Calculated properties

Task: estimate the DFT-PBE result for orthorhombic ordered Mg<sub>0.5</sub>Zn<sub>0.5</sub>Se (Pmc2<sub>1</sub>, #26).
Answer: transverse acoustic velocity v<sub>T</sub> in polycrystalline form 2.205 km/s and Debye temperature from elastic constants 250.7 K

Task: estimate the DFT-PBEsol result for NbMoN2 (Pmm2) (on the lattice of WMoN2).
Answer: avg. NN distance r<sub>NN</sub> 2.173 Å and average nearest-neighbor distance at the 6-coordinate Nb site 2.181 Å

Task: estimate the rev-vdW-DF2 result for PtSnWSe6 (P3m1) (at 2 GPa).
Answer: volume change -4.788 %

Task: estimate the SevenNet-l3i5 (machine-learned potential) result for tetragonal Cs<sub>2</sub>AuBiBr<sub>6</sub> (P4/mmm, #123).
Answer: G<sub>VRH</sub> 6.71 GPa, polycrystalline Young's modulus (Hill) 18.00 GPa, elastic modulus C<sub>11</sub> 47.84 GPa, elastic modulus C<sub>12</sub> 13.93 GPa, elastic modulus C<sub>13</sub> 13.24 GPa and elastic modulus C<sub>33</sub> 16.98 GPa